Formula & System & Method & Remark & Hafnium 4f7/2 core-electron binding energy shift (ΔCEBE) from the same level in the substrate [eV] & Initial-state contribution to the Hf 4f7/2 core-level shift relative to the substrate peak [eV] & Hf 4f7/2 core-level shift from the substrate line (final-state part only) [eV] \\
\hline
amorphous HfO$_2$ with 6.7 OH groups/nm² & surface Hf atom (bonded to 6 O, and to N of the adsorbate; 1.4 Å below the adsorbate-free surface's top heavy atom) beside intact adsorbed Ta(NMe2)5, coverage 0.84 × 10¹⁴ cm⁻² & r2SCAN ΔSCF on r2SCAN+rVV10 geometries & its lab check passed, but had no case like this; one small patch, and a learned potential made the glass; a bond of the surface opens; less sure for a transition metal in a compound & 0.54 & 0.47 & 0.07 \\